{"compound": "clean (111) surface of platinum", "system": "one impact of a neutral 14.3 eV Xe atom, snapshot at maximum force on the projectile, 45° off normal, 0 K slab, initial line of flight 1.17 and 1.94 Å from two outermost-layer Pt atoms", "method": "r2SCAN+rVV10 on r2SCAN geometries", "remark": "not checked against measurements; one trajectory, not a mean", "E_pot − E_pot(slab at rest, projectile at ∞) [eV]": 5.61}
{"compound": "chlorine-terminated silicon (100) in the 2×1 reconstruction (one Cl at each end of every dimer)", "system": "one impact of a neutral 35 eV Ar atom, incident along the normal, on a line that passes 1.91 Å from Si 1.2 Å below the top and 0.14 Å from Si 2.5 Å below the top, slab at 0 K, at the moment of the greatest force on the projectile", "method": "PBEsol on r2SCAN geometries", "remark": "not checked against measurements; one trajectory, not a mean", "E_pot − E_pot(slab at rest, projectile at ∞) [eV]": 17.23}
{"compound": "clean (100) surface of tungsten", "system": "one impact of a neutral 25 eV He atom, incident along the normal, on a line that passes 1.46 Å from W at the top and 1.59 Å from W at the top, slab at 0 K, at the moment of the greatest force on the projectile", "method": "PBEsol on r2SCAN geometries", "remark": "not checked against measurements; one trajectory, not a mean", "E_pot − E_pot(slab at rest, projectile at ∞) [eV]": 20.49}